TaNO(0 0 1) surface (C2/m), t_film = 19.2 Å by PBE → E_vac − E_CBM 4.34 eV
BiSbTe3 (R3m), 2D slab, 1L by HSE06@PBE → calculated lowest direct band-gap energy E_dir 1.417 eV